DFT (PBEsol) gives orthorhombic PtSi in Pnma (+2% uniaxial strain along [001]) a density of states N(E) averaged over approximately EF ± 0.2 eV of 0.250 states/eV per atom, a strain energy of 3.805 meV per atom and a uniaxial normal stress (compression negative) of 3.879 GPa.